GaB₂As₃ [Cm, No. 8] / DFT-r2SCAN / shear modulus (VRH average): 90.56 GPa / E_Hill: 213.7 GPa / ν_VRH: 0.180 / longitudinal acoustic velocity (polycrystalline average): 6.590 km s⁻¹ / transverse sound velocity v_t of the polycrystalline aggregate: 4.116 km s⁻¹ / Θ_D (elastic): 531.7 K